DFT results

1. TiN (100), bare, reaction Mo(CO)6 → Mo(CO)5* + CO* at a full inhibitor layer of 1,2,4-triazole (bound by triazole → C2H2N3* + ½ H2; 5.6 per nm²), less one molecule per cell,, 1.78 nm² periodic slab, gas held at 10 Pa: transition-state theory on rev-vdW-DF2//r2SCAN+rVV10 (remark: not checked against measurements; from a constrained structure, not a true saddle; its electronic state is in doubt; with estimated vibrations) base-10 logarithm of the unimolecular rate constant from the adsorbed state in s⁻¹ at 250 °C -31.5
2. amorphous SiO2 surface bearing 4.1 OH groups per nm², reaction [C6H5O]* + HfCl4 → Cl* + [C6H5O]HfCl3 at a full inhibitor layer of phenol (bound by phenol + OH* → C6H5O* + H2O; 4.1 per nm²), less one molecule per cell,, 1.45 nm² periodic slab, gas held at 10 Pa: transition-state theory on optB88-vdW//r2SCAN+rVV10 (remark: not checked against measurements; an unconfirmed saddle; one patch of a glass that a learned potential made; the slab has a lower form; with estimated vibrations) base-10 logarithm of the unimolecular rate constant from the adsorbed state in s⁻¹ at 250 °C -0.9
3. Ru(0001) with 1 ML of H in fcc hollow sites, tetrakis(dimethylamido)hafnium adsorbed, 1.01 nm² periodic slab, gas held at 10 Pa: transition-state theory on r2SCAN+rVV10 (remark: not checked against measurements; another reaction may be faster) lg θeq for molecular adsorption at 250 °C, with no reactions considered -5.8
4. amorphous HfO2 surface bearing 6.7 OH groups per nm², reaction [CH3S]* + HfCl4 → Cl* + [CH3S]HfCl3 at a full inhibitor layer of methanethiol (bound by MeSH + OH* → CH3S* + H2O; 3.3 per nm²), 1.19 nm² periodic slab, gas held at 10 Pa: transition-state theory on ωB97M-V//r2SCAN+rVV10 (remark: not checked against measurements; from a constrained structure, not a true saddle; in the adsorbed product the ligand only bridges to the surface; one patch of a glass that a learned potential made; the constraint may raise the top; the products lie above the transition state; with estimated vibrations) log10 of net reaction events per site per second at 150 °C, disregarding competing reactions -1.7, log10 of net reaction events per site per second at 250 °C, disregarding competing reactions 1.7, log10 of net reaction events per site per second at 350 °C, disregarding competing reactions 3.2